Simulation summary

Formula; Space group; Case; Functional; Remark; Result
Ga₆NP₄As; P3m1; -; r2SCAN meta-GGA; -; "density ρ 4.562 g/cc; average nearest-neighbor distance ⟨dNN⟩ 2.268 angstrom; lattice constant a 3.785 angstrom; unit-cell parameter c 18.51 angstrom; average distance from the Ga site to its first coordination shell 2.316 angstrom"
dimanganese phosphide; P4/nmm; fixed Mn₂As cell; TASK; -; magnetization M 2.79 μB/atom
Sr₂Se₃; I4₁md; -; GGA-PBEsol; without LO-TO splitting; highest Γ-point phonon frequency 240 cm^-1
lead disulfide; Pnnm; -; WC; -; theoretical direct gap Eg,dir 0.844 eV